Simulation summary

formula, space group, method, cell volume per atom [A^3/atom]
SrBi2S4, Pnma, r2SCAN+rVV10, 25.7